DFT results

Ti2GaSi3 (Amm2) by r2SCAN meta-GGA -> phonon-limited resistivity at 300 K along the most conductive direction (r2SCAN, with any spin-orbit correction) 11.19 μΩ·cm
Ti5Ga3O (P63/mcm) by r2SCAN meta-GGA -> average volume per atom 14.4 Å3/atom
Sc2TiO5 (Cmc21) by r2SCAN+U+rVV10 -> r2SCAN+U phonon thermal conductivity in the a direction at 300 K from Boltzmann transport theory 10.00 W/mK, b-axis lattice thermal conductivity κ_l at T = 300 K from Boltzmann transport theory at the r²SCAN+U level 8.06 W/mK, κ_ph ∥ c (300 K, BTE, r2SCAN with Hubbard U) 10.05 W/mK, relative weight of four-phonon processes in the scattering of heat-conducting phonons at 300 K (r2SCAN+U Boltzmann transport) 10.1 %, MFP above which phonons contribute half of κ_L at 300 K from the Boltzmann transport equation with r²SCAN+U 49.5 nm, orientation-averaged κ_ph at 300 K with all elements monoisotopic (Boltzmann transport, r2SCAN with a Hubbard U correction) 9.38 W/mK
wadeite-type potassium tetrasilicate by DD-r2SCANH -> calculated VBM–CBM gap 9.01 eV